* monoclinic HfO2 [No. 14], P atom occupying an O lattice site (P_O), charge +2, spin 1/2, on the O site with 3 Hf at a mean 2.08 Å, about C1 symmetry, nucleus: Hf with 6 O at 2.03 to 2.27 Å and 1 P at 2.82 Å, 2.82 Å from the atom with the most spin: HSE06 (remark: this charge is never the stable one; the isotropic part lacks core polarization) principal component of A(¹⁷⁷Hf) with the smallest absolute value 44.1 MHz, ¹⁷⁷Hf HFC principal value A_ii (second largest in magnitude) 45.2 MHz, largest-magnitude principal value of the ¹⁷⁷Hf hyperfine tensor 69.9 MHz